First-principles data

Calculations on tetragonal ordered Mg0.8Zn0.2O (I4/m) with PBE yield a lattice parameter along the a axis of 6.753 Å and a c-axis lattice parameter of 4.266 Å.

Calculations on cubic PtZn2 (Fm-3m) with PBE yield a lattice parameter along the a axis of 5.979 Å.

Calculations on a (110)-oriented film of Al2RhRu (~10 Å thick) with PBEsol yield a lattice parameter along the a axis of 4.202 Å, a unit-cell parameter b of 5.951 Å, an average distance from each atom to its closest neighbor of 2.548 Å and a vertical distance between the top and bottom atoms of 8.409 Å.

Calculations on gamma-In2Se3 (P61) with PBEsol yield a lattice parameter along the a axis of 7.152 Å and a c-axis lattice parameter of 19.44 Å. When it is measured, a = 7.11, c = 19.3 Å (hexagonal).

Calculations on antifluorite Mg2Pb with r2SCAN yield a lattice parameter along the a axis of 6.820 Å. As measured, Mg2Pb (Fm-3m) has a = 6.81 Å (cF12).

Calculations on cobalt-site manganese in rhombohedral Al3Co3NbTi (R-3m) (1 out of 12) with PBEsol yield a lattice parameter along the a axis of 5.363 Å, a c-axis lattice parameter of 12.77 Å, an avg. dopant–NN distance (12 neighbors) of 2.678 Å and a ΔV_atom/V_atom of 0.574 %.

Calculations on nitrogen-site carbon (site 2 of 3) in monoclinic B4N3P (Cm) (1 out of 12) with PBE yield a lattice parameter along the a axis of 9.168 Å, a unit-cell parameter b of 2.687 Å, a c-axis lattice parameter of 4.844 Å, an avg. dopant–NN distance (4 neighbors) of 1.635 Å and a ΔV_atom/V_atom of 0.038 %.

Calculations on indium-site tin in tetragonal Ga2InSb3 (I-4m2) (1 out of 5) with LDA yield a lattice parameter along the a axis of 4.387 Å, a c-axis lattice parameter of 18.72 Å, an avg. dopant–NN distance (4 neighbors) of 2.810 Å and a ΔV_atom/V_atom of 1.045 %.

With r2SCAN, we obtain for hafnium-site aluminum in rhombohedral GeHfMg2O6 (R3) (1 out of 4) a lattice parameter along the a axis of 5.090 Å, a c-axis lattice parameter of 13.80 Å, an avg. dopant–NN distance (6 neighbors) of 1.938 Å and a ΔV_atom/V_atom of -1.833 %.

With PBE, we obtain for B1 SSr a lattice parameter along the a axis of 6.060 Å, a density of 3.572 g/cc, an average distance from each atom to its closest neighbor of 3.030 Å and a smallest interatomic separation of 3.030 Å. When it is measured, a = 6.019 Å and the density is 3.7 g/cm³ (NaCl type).

With r2SCAN, we obtain for niningerite (MgS) a lattice parameter along the a axis of 5.193 Å, a density of 2.674 g/cc, an average distance from each atom to its closest neighbor of 2.596 Å and a smallest interatomic separation of 2.596 Å. Experimentally, it has a = 5.2 Å (cubic, 298 K) and a density of 2.68 g/cm³ (pycnometry).

Calculations on Fe substituting for Ru in CaLa2RuO6 (R-3) (1 in 4) with r2SCAN yield a lattice parameter along the a axis of 5.907 Å, a c-axis lattice parameter of 13.43 Å, an avg. dopant–NN distance (6 neighbors) of 1.917 Å and a ΔV_atom/V_atom of -1.465 %.